Formula & System & Method & Remark & Result \\
\hline
clean TiN(100) slab & C atom (in C4H12NSi; bonded to 3 H and C; one of 3 alike) of the adsorbed product of the step SiH2(NHtBu)2 → SiH2(NHtBu)* + NHtBu*, adsorption density 0.86 nm⁻² & RPBE ΔSCF on r2SCAN+rVV10 geometries & not checked against measurements; the program warned about the relaxation's electronic state; the product may have lower forms; the hole is probably overscreened in this small cell & core-level C 1s binding-energy shift (relative to C bonded to 3 H and C in gaseous SiH2(NHtBu)2, after adding the adsorbate-free surface's work function) -1.27 eV \\
pristine W(110) & C atom (in CH3Al; bonded to 3 H and Al) of the adsorbed product of the step AlMe2* → AlMe* + Me* (earlier: AlMe3 monomer dissociates at its bond to Me), adsorption density 0.88 nm⁻² & PBEsol ΔSCF on r2SCAN+rVV10 geometries & not checked against measurements; the product may have lower forms; a charge-transfer final state, so the main line may lie higher & core-level C 1s binding-energy shift (relative to C bonded to 3 H and Al in gaseous AlMe3, after adding the adsorbate-free surface's work function) -1.14 eV \\
clean NiSi(010) surface (indexed in Pnma with b as the shortest axis) & C atom (in C8H24N4Ta; bonded to 3 H and N; one of 8 alike) of reacted Ta(NMe2)5 (split into C8H24N4Ta (on Ni and Si) and C2H6N (on Ni and Si)), adsorption density 0.44 nm⁻² & r2SCAN ΔSCF on r2SCAN+rVV10 geometries & not checked against measurements; the thin slab distorts; the surface is metastable, as it has a lower form; other products may be lower; a charge-transfer final state, so the main line may lie higher & core-level C 1s binding-energy shift (relative to C bonded to 3 H and N in gaseous Ta(NMe2)5, after adding the adsorbate-free surface's work function) 0.44 eV; final-state (screening) part of the C 1s shift (relative to C bonded to 3 H and N in gaseous Ta(NMe2)5, after adding the adsorbate-free surface's work function) -1.50 eV \\
amorphous SiO2 with 4.1 F per nm² & C atom (bonded to 3 H and N; one of 6 alike) of intact adsorbed HfCp(NMe2)3, coverage 0.69 per nm² & PBEsol ΔSCF on r2SCAN+rVV10 geometries & not checked against measurements; one small patch, and a learned potential made the glass; the surface is metastable, as it has a lower form & core-level C 1s binding-energy shift (relative to C bonded to 3 H and N in gaseous HfCp(NMe2)3) 0.56 eV \\
pristine Ti(0001) & C atom (in C5HF4O2; bonded to 2 C and O, and to Ti of the surface) of reacted hexafluoroacetylacetone (enol) (split into C5HF4O2 (on Ti), 2 × F (on Ti) and H (on Ti)), adsorption density 0.84 nm⁻² & PBEsol ΔSCF on r2SCAN+rVV10 geometries & not checked against measurements; other products may be lower & core-level C 1s binding-energy shift (relative to C bonded to O and 2 C in gaseous Hhfac, 1.23, 1.43 and 1.54 Å from its heavy neighbours, after adding the adsorbate-free surface's work function) -3.41 eV \\
fluorinated monoclinic HfO2(-111) with a surface F density of 18.3 × 10¹⁴ cm⁻² & C atom (bonded to 3 H and C; one of 2 alike) of intact adsorbed acetone, adsorption density 0.76 nm⁻² & r2SCAN ΔSCF on r2SCAN+rVV10 geometries & not checked against measurements; the surface is metastable, as it has a lower form; a bond of the surface opens & core-level C 1s binding-energy shift (relative to C bonded to 3 H and C in gaseous acetone) 0.53 eV; initial-state part of the C 1s shift (relative to C bonded to 3 H and C in gaseous acetone) 1.63 eV; final-state (screening) part of the C 1s shift (relative to C bonded to 3 H and C in gaseous acetone) -1.10 eV \\
NH2- and NH-covered beta-phase Si3N4(0001) (6.0 and 6.0 per nm², respectively) & C atom (in a molecule with no bond to the surface; bonded to 3 H and C; one of 8 alike) of intact adsorbed Hf(NEt2)4, adsorption density 0.67 nm⁻² & PBEsol ΔSCF on r2SCAN+rVV10 geometries & not checked against measurements & core-level C 1s binding-energy shift (relative to C bonded to 3 H and C in gaseous Hf(NEt2)4) -0.82 eV \\
bare GaN(10-10) & C atom (bonded to 2 H and C, and to N of the surface) of intact adsorbed C2H4, coverage 1.01 per nm² & r2SCAN ΔSCF on r2SCAN+rVV10 geometries & not checked against measurements & core-level C 1s binding-energy shift (relative to C bonded to 2 H and C in gaseous C2H4) -0.58 eV; initial-state part of the C 1s shift (relative to C bonded to 2 H and C in gaseous C2H4) 1.29 eV; final-state (screening) part of the C 1s shift (relative to C bonded to 2 H and C in gaseous C2H4) -1.87 eV \\
beta-Ga2O3 (010) (clean surface) & C atom (in C2H5; bonded to 3 H and C) of reacted AlEt3 (split into C4H10Al (on Ga and O) and C2H5 (on Ga)), adsorption density 0.73 nm⁻² & HSE06 ΔSCF on r2SCAN+rVV10 geometries & not checked against measurements; the surface is metastable, as it has a lower form; other products may be lower & core-level C 1s binding-energy shift (relative to C bonded to 3 H and C in gaseous AlEt3) 0.09 eV \\
Si(100)-(2×1) with the dangling bond of every dimer atom saturated by one Cl & C atom (bonded to 2 H and 2 C; one of 2 alike) of intact adsorbed BuNH2, adsorption density 0.85 nm⁻² & r2SCAN ΔSCF on r2SCAN+rVV10 geometries & not checked against measurements & core-level C 1s binding-energy shift (relative to C bonded to 2 H and 2 C in gaseous BuNH2, a mean over 2 such atoms) 0.35 eV; initial-state part of the C 1s shift (relative to C bonded to 2 H and 2 C in gaseous BuNH2, a mean over 2 such atoms) 1.36 eV; final-state (screening) part of the C 1s shift (relative to C bonded to 2 H and 2 C in gaseous BuNH2, a mean over 2 such atoms) -1.01 eV \\
pristine wurtzite ZnO(10-10) & C atom (bonded to 2 H, C and S) of intact adsorbed EtSH, adsorption density 0.75 nm⁻² & r2SCAN ΔSCF on r2SCAN+rVV10 geometries & not checked against measurements; at best metastable, as a reacted form is lower & core-level C 1s binding-energy shift (relative to C bonded to 2 H, C and S in gaseous EtSH) -0.29 eV; initial-state part of the C 1s shift (relative to C bonded to 2 H, C and S in gaseous EtSH) 1.06 eV; final-state (screening) part of the C 1s shift (relative to C bonded to 2 H, C and S in gaseous EtSH) -1.35 eV \\
pristine Co(0001) & C atom (bonded to H and 2 C, and to 2 Co of the surface) of intact adsorbed benzotriazole, adsorption density 1.19 nm⁻² & PBEsol ΔSCF on r2SCAN+rVV10 geometries & not checked against measurements & core-level C 1s binding-energy shift (relative to C bonded to H and 2 C in gaseous benzotriazole, 1.38 and 1.40 Å from its heavy neighbours, after adding the adsorbate-free surface's work function) -0.59 eV \\
monoclinic zirconium dioxide & pair made of Ti replacing Zr and C replacing O, charge -2, on the O site with 4 Zr at 2.15 to 2.27 Å, atom: C with 1 Ti at 1.90 Å and 3 Zr at 2.17 to 2.22 Å, part of the defect & r2SCAN ΔSCF & such values missed their lab check; less sure, as charge may have moved towards the hole & core-level C 1s binding-energy shift (relative to interstitial C at charge +4) -11.56 eV; final-state (screening) part of the C 1s shift (relative to interstitial C at charge +4) -1.62 eV \\
hydroxylated anatase TiO2(001) surface (4.7 terminal OH/nm²) & C atom (in C2H6Al; bonded to 3 H and Al; C-Al 1.97 Å) of the adsorbed product of the step O-H* + AlMe3 → O-AlMe2* + CH4, adsorption density 0.78 nm⁻² & r2SCAN ΔSCF on r2SCAN+rVV10 geometries & not checked against measurements; the real surface's full reconstruction is left out; the product may have lower forms & core-level C 1s binding-energy shift (relative to C bonded to 3 H and Al in gaseous AlMe3) -1.10 eV; initial-state part of the C 1s shift (relative to C bonded to 3 H and Al in gaseous AlMe3) 0.04 eV; final-state (screening) part of the C 1s shift (relative to C bonded to 3 H and Al in gaseous AlMe3) -1.14 eV \\
AlN(0001), with three F for every four top Al atoms & C atom (bonded to 3 H and Si) of intact adsorbed SiMe3Cl, coverage 1.00 per nm² & r2SCAN ΔSCF on r2SCAN+rVV10 geometries & not checked against measurements; the slab has an unscreened polarization field; at best metastable, as a reacted form is lower; a bond of the surface opens & core-level C 1s binding-energy shift (relative to C bonded to 3 H and Si in gaseous SiMe3Cl) 0.59 eV; initial-state part of the C 1s shift (relative to C bonded to 3 H and Si in gaseous SiMe3Cl) 1.55 eV; final-state (screening) part of the C 1s shift (relative to C bonded to 3 H and Si in gaseous SiMe3Cl) -0.96 eV \\
SiO2 on 4H-SiC(0001) and (000-1) & C atom (bonded to 2 H at 1.08 to 1.09 Å and 2 Si at 1.95 to 1.98 Å; bonded to the added H; 0.7 Å into the amorphous SiO2 from the interface at the Si face (0001) of 4H-SiC) at interstitial H (charge 0; spin moment 1 μB; 1.2 Å into the amorphous SiO2 from the interface at the Si face (0001) of 4H-SiC) in a stack & HSE06 ΔSCF & atoms' shifts narrowly missed their lab check; one small model of the interface; the mean of any spin-split line & core-level C 1s binding-energy shift (relative to the same atom without the defect) -0.20 eV \\
Ru(0001)-(2×2) with 0.25 ML of O in hcp sites & C atom (bonded to 2 H, N and C; one of 2 alike) of intact adsorbed SiH3(NEt2), adsorption density 0.99 nm⁻² & r2SCAN ΔSCF on r2SCAN+rVV10 geometries & not checked against measurements; at best metastable, as a reacted form is lower; the hole is probably overscreened in this small cell & core-level C 1s binding-energy shift (relative to C bonded to 2 H, N and C in gaseous SiH3(NEt2), after adding the adsorbate-free surface's work function) -0.55 eV; final-state (screening) part of the C 1s shift (relative to C bonded to 2 H, N and C in gaseous SiH3(NEt2), after adding the adsorbate-free surface's work function) -1.47 eV \\
bare C54-TiSi2(001) & C atom (bonded to 3 H and C; one of 3 alike) of intact adsorbed SiH3(NiPr2), coverage 0.64 per nm² & r2SCAN ΔSCF on r2SCAN+rVV10 geometries & not checked against measurements; the thin slab distorts; the surface is metastable, as it has a lower form; a bond of the surface opens; the hole is probably overscreened in this small cell; a charge-transfer final state, so the main line may lie higher & core-level C 1s binding-energy shift (relative to C bonded to 3 H and C in gaseous SiH3(NiPr2), after adding the adsorbate-free surface's work function) -1.50 eV; final-state (screening) part of the C 1s shift (relative to C bonded to 3 H and C in gaseous SiH3(NiPr2), after adding the adsorbate-free surface's work function) -1.48 eV \\
zinc-blende ZnS(110) surface with one H2S for every top-layer Zn, a third of them dissociated into SH and H & C atom (in C2H5Zn; bonded to 3 H and C) of the adsorbed product of the step S-H* + ZnEt2 → S-ZnEt* + C2H6, adsorption density 0.82 nm⁻² & PBEsol ΔSCF on r2SCAN+rVV10 geometries & not checked against measurements; the surface is metastable, as it has a lower form; the product may have lower forms & core-level C 1s binding-energy shift (relative to C bonded to 3 H and C in gaseous ZnEt2) -1.58 eV \\
amorphous Al2O3 with 7.2 OH per nm² & C atom (in C10H31N5Ta; bonded to 3 H and N; one of 10 alike) of reacted Ta(NMe2)5 (turned into C10H31N5Ta (with H from the slab, on O)), coverage 0.45 per nm² & PBEsol ΔSCF on r2SCAN+rVV10 geometries & not checked against measurements; one small patch, and a learned potential made the glass; the surface is metastable, as it has a lower form; other products may be lower & core-level C 1s binding-energy shift (relative to C bonded to 3 H and N in gaseous Ta(NMe2)5) -0.06 eV \\
gaseous tert-butanethiol (tBuSH) & C atom (bonded to 3 C and S), isolated molecule & all-electron r2SCAN ΔSCF on r2SCAN+rVV10 geometries & - & core-level C 1s binding-energy shift (relative to C bonded to 4 H in gaseous CH4) 0.65 eV \\
Mo(110) surface with a 1/2 ML (2×1) oxygen overlayer in threefold sites & C atom (in C3H8N; bonded to 2 H, N and C) of reacted Zr(NEtMe)4 (split into C9H24N3Zr (on Mo and O) and C3H8N (on Mo)), adsorption density 0.55 nm⁻² & r2SCAN ΔSCF on r2SCAN+rVV10 geometries & not checked against measurements; other products may be lower & core-level C 1s binding-energy shift (relative to C bonded to 2 H, N and C in gaseous Zr(NEtMe)4, after adding the adsorbate-free surface's work function) -0.50 eV; initial-state part of the C 1s shift (relative to C bonded to 2 H, N and C in gaseous Zr(NEtMe)4, after adding the adsorbate-free surface's work function) 1.66 eV; final-state (screening) part of the C 1s shift (relative to C bonded to 2 H, N and C in gaseous Zr(NEtMe)4, after adding the adsorbate-free surface's work function) -2.16 eV \\
pristine Rh(111) & C atom (bonded to 3 H and C) of intact adsorbed HNEtMe, adsorption density 1.01 nm⁻² & PBEsol ΔSCF on r2SCAN+rVV10 geometries & not checked against measurements & core-level C 1s binding-energy shift (relative to C bonded to 3 H and C in gaseous HNEtMe, after adding the adsorbate-free surface's work function) -0.83 eV \\
bare diamond(100), with symmetric dimers (2×1) & C atom (bonded to 3 H and C; C-C 1.51 Å) of intact adsorbed acetylacetone (enol), coverage 0.99 per nm² & r2SCAN ΔSCF on r2SCAN+rVV10 geometries & not checked against measurements; at best metastable, as a reacted form is lower & core-level C 1s binding-energy shift (relative to C bonded to 3 H and C in gaseous Hacac, 1.50 Å from its heavy neighbour) -1.16 eV; initial-state part of the C 1s shift (relative to C bonded to 3 H and C in gaseous Hacac, 1.50 Å from its heavy neighbour) 0.41 eV; final-state (screening) part of the C 1s shift (relative to C bonded to 3 H and C in gaseous Hacac, 1.50 Å from its heavy neighbour) -1.57 eV \\